Calculated properties

According to PBEsol, As substituting for Si at the (103)[010] symmetric tilt grain boundary in C11b MoSi2 (one solute atom per 0.99 nm²) (remark: not checked against measurements) has a minimum segregation energy over all sites, relative to a substitutional site in bulk MoSi<sub>2</sub> (negative if bound) of -0.04 eV. According to r²SCAN, an As atom replacing Si at the coincident-lattice interface between tetragonal MoSi<sub>2</sub>(110) and the O-terminated (0001) face of α-quartz SiO<sub>2</sub> (substitutional on Si (1.8 Å from the interface plane, one solute per 1.59 nm²), 9:7 commensurate cells, misorientation 19°, SiO<sub>2</sub> strains 4.4% and 4%) (remark: not checked against measurements; an idealized interface, with no sites tried inside the SiO2; the partner has distorted) has an energy change on moving the solute from a substitutional site in bulk MoSi<sub>2</sub> to the segregation site of -0.85 eV. According to r²SCAN, Mo substituting for Si at the coincidence interface of tetragonal MoSi2(110) with Si-terminated 3C-SiC(111) (substituting on the most compressed Si site, one antisite atom per 0.71 nm², matched at 4:9 surface cells, rotated by 0.1°, SiC strained by -2% and -2.3%) (remark: not checked against measurements; an idealized interface, with no sites tried inside the SiC) has an energy change on moving the solute from a substitutional site in bulk MoSi<sub>2</sub> to the segregation site of -0.69 eV. At the RPBE level, Al substituting for Mo at the tetragonal MoSi<sub>2</sub>(110)/N-terminated TiN(111) coincidence interface (solute coverage 1 atom per 0.71 nm², 4:9 coincidence cell, 0.1° rotation, TiN strained 0.9% and 0.6%) (remark: not checked against measurements; an idealized interface, with no sites tried inside the TiN; the solute relaxes over 1 Å off that site) shows a minimum segregation energy over all sites, relative to a substitutional site in bulk MoSi<sub>2</sub> (negative if bound) of -3.88 eV. According to r²SCAN, phosphorus substituted on an Mo site at the coincidence interface of tetragonal MoSi<sub>2</sub>(110) with titanium(0001) (substitutional solute on the most compressed Mo site, one solute atom per 0.71 nm² of interface, 4:9 surface-cell coincidence, in-plane rotation of 0.1°, in-plane strains of 2.8% and 2.5% in Ti) (remark: not checked against measurements; an idealized interface, with no sites tried inside the Ti) has an energy change on moving the solute from a substitutional site in bulk MoSi<sub>2</sub> to the segregation site of -1.17 eV.